Simulation summary

silicon vacancy close to the interface between a SiO₂ overlayer and 4H-SiC(1-100), 1.1 Å into the 4H-SiC from interface 2, at a site bonded to 3 C + 1 O by HSE06 (remark: one site in one model; its rebonding leaves an atom further out short of a bond) -> total spin magnetisation in charge state -4 0.00 Bohr magnetons, shortest interatomic distance across the vacant site, O-C, for charge state q = -4 2.85 angstrom
H loss from SiH₃N(CH₃)₂* to give SiH₂N(CH₃)₂* and H* on the Si-terminated (10-12) facet of NbSi₂ already carrying 16.3 F adatoms per nm², 1.53 nm² cell by optB88-vdW//rev-vdW-DF2 (remark: the same calculation in rev-vdW-DF2 missed its lab check on clean surfaces' barriers; the surface itself rearranges; it may split as it lands; the layer has a lower arrangement that the search missed; the layer rearranges into a higher form than its reference, and a lower one may exist; may include a further rebuilding of the surface) -> forward barrier Ea,fwd, referenced to the adsorbed reactant 1.06 eV
non-crystalline In–Ga–Zn oxide with [In]:[Ga]:[Zn] = 3:1:1, hydroxyl's O at interstitial H (charge +1) by HSE06 ΔSCF on r²SCAN geometries (remark: a learned potential made the glass; without the cell's charged background, about 0.2 eV higher per unit of positive charge; some sites aren't minima in HSE06; some sites include a lasting rearrangement of the glass) -> mean O 1s core-level binding-energy shift over 32 sites (relative to the O mean in the defect-free film) 1.53 eV, minimum ΔEB(O 1s) over 32 sites, referenced to the mean for O in the defect-free film 0.59 eV, Eb(O 1s, highest of 32 sites) − Eb(O 1s, defect-free film mean) 2.05 eV, site-averaged oxygen 1s core-electron binding energy shift (ΔCEBE) for the 5 sites bonded to 2 indium and 1 zinc atoms, relative to the oxygen mean in the defect-free film 1.55 eV, avg. ΔBE(O 1s) (13 sites bonded to 3 In, vs. mean O BE of the defect-free film) 1.63 eV
OH-terminated α-quartz SiO₂(0001) (geminal silanols, 9.7 OH/nm²), etch step (*O)SiF3 + HCl(g) + H2O(g) → *OH + H2O(g) + SiClF3(g) (HCl breaking the last Si-O back bond, with H2O as the proton's relay; once the site has reacted with 1 HF), 1.44 nm² cell by HSE06-D3(BJ)//r²SCAN+rVV10 (remark: not checked against measurements; a proton is already shared or passed in the adsorbed state) -> total adsorption energy of the two co-adsorbed reactants (negative for exothermic adsorption) -1.09 eV
rock-salt magnesium monoxide, pair made of sodium substituting for magnesium and lithium substituting for magnesium, charge -1, spin 1/2, about Cs symmetry, nucleus: Mg with 6 O at 2.03 to 2.14 Å, 2.03 Å from the atom with the most spin by PBEsol on HSE06 geometries (remark: HSE06, which gave the structure, may spread the hole too far) -> ²⁵Mg nuclear quadrupole coupling constant 3.28 MHz, Voronoi atomic spin population ρ -0.002 electrons
reaction H2O* + O* → 2 OH* on Si/Ti-terminated C54-TiSi2(131) (axes a < b < c) by r²SCAN+rVV10//rev-vdW-DF2 (remark: the same calculation in rev-vdW-DF2 missed its lab check) -> energy barrier measured from the isolated adsorbed reactants 0.50 eV
zinc-blende GaAs in F-43m, Ga on As's site next to O on As's site, charge -1, atom: Ga with 4 Ga at 2.34 to 2.41 Å, part of the defect by PBEsol ΔSCF on r²SCAN geometries (remark: such values missed their lab check, which had only other elements; one k-point can split like atoms by about 0.3 eV) -> binding-energy shift of the Ga 2p photoemission peak from its position in the defect-free material -1.61 eV
hydroxylated (001) face of anatase-phase TiO₂ bearing 4.7 terminal OH groups per square nanometer, Br atom (in Br3Ti; bonded to Ti; one of 2 alike) of the adsorbed product of the step O-H* + TiBr4 → O-TiBr3* + HBr, coverage 0.78 per nm² by r²SCAN ΔSCF on r²SCAN+rVV10 geometries (remark: its lab check passed, but had no case like this; the real surface's full reconstruction is left out; the product may have lower forms) -> BE(Br 3d5/2) relative to E_vac of the surface prior to adsorption (single-line experimental calibration) 73.98 eV
gas-phase InH(CH₃)₂···AlH₃ adduct formed prior to ligand exchange to InH₂(CH₃) and AlH₂(CH₃), singlet by ωB97X-D3(BJ) -> entropy difference ΔS vs. free reactants (298 K, 1 bar) -153.4 J/(mol K), d(In–Al) of the additional bond between the reactants 2.76 angstrom, MBO(In–Al) for the additional bond between reactants 1 and 2 0.27, d(H–Al) of the additional bond between the reactants 1.72 angstrom, MBO(H–Al) for the additional bond between reactants 1 and 2 0.60, sum of Hirshfeld charges on the atoms of the first reactant 0.13 e
the reaction Ir(acac)3* → Ir(CH3C(O)CC(CH3)O)(acac)2* + H* on Ir(111) precovered with 3.1 C2H5 per nm², 1.61 nm² cell, acac: acetylacetonate by harmonic transition-state theory on r²SCAN+rVV10//rev-vdW-DF2 (remark: the same calculation in rev-vdW-DF2 missed its lab check on clean surfaces' barriers; the barrier may be too high, as the path starts above the reactants' lowest state; any barrier to entering the layer is left out; may be too fast, as any rise to the separated fragments isn't counted) -> log10 of the reactive sticking probability at 300 °C, assuming no blocking by the layer 0.0
bare (0001)-oriented Ru, band of the antisymmetric N-C stretch of CH bonded to two C and N (mixed with the rock of CH3 bonded to C; one mode per cell) at the reacting site after the step SiH3(NiPr2) → SiH3* + NiPr2*, 1.0 nm² cell by PBEsol (remark: the product may have lower forms) -> average length of the bonds undergoing the stretching vibration 1.465 angstrom
a-GaZnO (Ga:Zn = 1:1), O atom (bonded to 4 Zn; 3.25 Å from the defect) at interstitial H (charge -1; as a hydroxyl; nearest metals Zn at 2.3 Å, Zn at 2.4 Å, Ga at 2.6 Å, Zn at 2.9 Å and Ga at 2.9 Å) by LAK on r²SCAN geometries (remark: such values missed their lab check; a learned potential made the glass; metals trap two of the electrons; includes a lasting rearrangement of the glass) -> ¹⁷O NMR quadrupolar coupling parameter C_Q -2.68 MHz
non-crystalline InGaZnO₄ with OH, rearranged, then with added HF at an areal density of 0.9 nm⁻², recoil ejection of GaF from the surface, kick along the outward normal to the group GaF as a whole, which has 4 Ga-O bonds to the surface and whose Ga lies 1.70 Å below the highest atom, 1.16 nm² cell at 0 K, one trajectory after a recoil of 13.96 eV by r²SCAN molecular dynamics (remark: a learned potential made the glass) -> change in potential energy ΔU at t = 95.8 fs 7.31 eV, change in potential energy ΔU at t = 122.51 fs 8.30 eV, change in potential energy ΔU at t = 148.01 fs 8.38 eV, change in potential energy ΔU at t = 170.51 fs 8.59 eV, change in potential energy ΔU at t = 196.01 fs 9.26 eV
exchange reaction In(CH₃)₃(g) + SiCl(CH₃)₃(g) → In(CH₃)₂Cl(g) + Si(CH₃)₄(g) by ωB97M-V//ωB97X-D3(BJ) (remark: not checked against measurements) -> singlet TS enthalpy relative to isolated reactants (T = 298 K) 120.3 kJ/mol
zinc-blende cadmium(II) telluride, pair made of a hydrogen interstitial defect and a cadmium vacancy defect, in its lowest form at each charge by HSE06 (remark: not checked against measurements) -> ΔE^f (q = +1, EF = Ev, hydrostatic, ΔV/V0 = -1.5%) 38 meV, ΔE^f (q = +1, EF = Ev, hydrostatic, ΔV/V0 = +1.5%) -55 meV, formation energy shift for q = +1 at EF = EV under -2% in-plane biaxial strain on (001), energetically preferred orientation -45 meV, formation energy shift for q = +1 at EF = EV under +2% in-plane biaxial strain on (001), energetically preferred orientation -28 meV, strain-induced shift in formation energy for the lowest-energy defect orientation, uniaxial stress along [110], -1% strain, q = +1, EF = E_VBM 8 meV, strain-induced shift in formation energy for the lowest-energy defect orientation, uniaxial stress along [110], +1% strain, q = +1, EF = E_VBM -8 meV
4H-carborundum in P6₃mc, No. 186, platinum interstitial defect, 4H polytype, neutral by HSE06 (remark: from a small supercell, whose images affect the defect strongly) -> Pt–Si distance (4th nearest Si atom) 2.49 angstrom, bond-stretching force constant k between Pt and its 4th closest Si atom 4.7 eV/Å²